When CuAlSe2 [P42/m] (+2.25% biaxial strain in the (001) plane) is calculated with HSE06, the ε_⊥ (normal to the (001) plane) is -0.153 %.
When MgCN2 [R-3m] (+2.25% biaxial strain in the (0001) plane) is calculated with HSE12, the calculated smallest direct gap is 6.077 eV.
When LuWO4 (lutetium tungsten oxide) [P2/c] is calculated with r²SCAN+D3(BJ), the volume is 11.7 Å³/atom.
We ran PBE0 on KSePS [Cc] and found that its calculated band gap is 3.15 eV.
We ran r²SCAN on W2Mo3 [R-3m] and found that its average DOS within approximately ±0.2 eV of the Fermi level is 0.483 states/eV per atom.
We ran EAM (force field) on B20 PtAl [P213] (+1.5% shear strain between [110] and [001]) and found that its lowest zone-center optical phonon frequency (negative if imaginary) is 46.32 cm⁻¹.
When the Nb-Ta-Rh compound Nb2TaRh [P4/mmm] is calculated with r²SCAN, the volume is 17.0 Å³/atom.
When ordered W0.75Mo0.25C [Amm2] is calculated with HSE06, the heat of formation is -0.21 eV per atom.
We ran PBEsol on NaAg2ScCl6 (sodium silver scandium chloride) [R-3] and found that its θ_D from the mean sound velocity is 201.8 K.
When ordered Rb0.5K0.5ZnP [P-3m1] is calculated with PBEsol, the conduction-band effective mass is 0.14 m_0.
When Mg2SnGeN4 [Pmn21] (-0.5% uniaxial strain along [100]) is calculated with HSE06, the calculated smallest direct gap is 2.793 eV, the strain energy per atom is 0.258 meV atom⁻¹ and the σ (uniaxial, tension positive) is -1.295 GPa.
We ran HSE06 on the Y-Pb compound YPb2 [Cmcm] (+1.5% biaxial strain in the (100) plane) and found that its calculated band gap is 0.00 eV.